First-principles data

fully quasi-harmonic phonons in HSE06 (with r2SCAN's k-mesh correction) run on CuPt-ordered Ga₀.₅Al₀.₅As (R3m) finished: αV/3 (300 K, full QHA, HSE06) = 5.2 10⁻⁶/K
fully quasi-harmonic phonons in HSE06 (with r2SCAN's k-mesh correction) run on gamma-Ca₂SiO₄ finished: αV/3 (300 K, full QHA, HSE06) = 9.1 10⁻⁶/K; vs expt.: Ca2SiO4 (β, P21/c): linear thermal expansion coefficient = 14.4 10⁻⁶/K (298 to 1273 K)